La2AgCu3As4 [C222], Ge substituting for As (site 2 of 3), 1 in 12
functional: LDA
remark: doubtful: it includes the strain energy of another functional's geometry
substitution energy: 0.20 eV